the reaction ScBr3* + Al* → ScBr2* + AlBr* on Al/Sc-terminated Al3Sc(111) precovered with 16.4 Al per nm², 1.16 nm² cell by harmonic transition-state theory on optB88-vdW//rev-vdW-DF2 (remark: the same calculation in rev-vdW-DF2 missed its lab check on clean surfaces' barriers; the surface itself rearranges; the layer rearranges into a lower form than its reference; an adsorbed state may be short-lived; may be too fast, as any rise to the separated fragments isn't counted) => common logarithm of the rate constant of the forward reaction in s⁻¹ per site, at 200 °C and unit coverages 6.3, common logarithm of the rate constant of the forward reaction in s⁻¹ per site, at 300 °C and unit coverages 7.4, common logarithm of the rate constant of the forward reaction in s⁻¹ per site, at 400 °C and unit coverages 8.2